DFT results

With r2SCAN+rVV10, we obtain for the NiAl(110)/w-GaN(0001)/NiAl(110) heterostructure under short-circuit boundary conditions (8 cation planes thick, CsCl-type NiAl strained to fit the film, abrupt single-domain model, at the interface that the polarization points away from) (remark: not checked against measurements) an interfacial Ga–Ni contact density (Ga in the film, Ni in the electrode) of 6.8 per nm², a min. contact length (film Ga to electrode Ni) of 2.80 Å, an average Ga(film)–Ni(electrode) bond length of 2.84 Å, an interfacial Ga–Al contact density (Ga in the film, Al in the electrode) of 4.6 per nm², a min. contact length (film Ga to electrode Al) of 2.90 Å and an average Ga(film)–Al(electrode) bond length of 2.91 Å.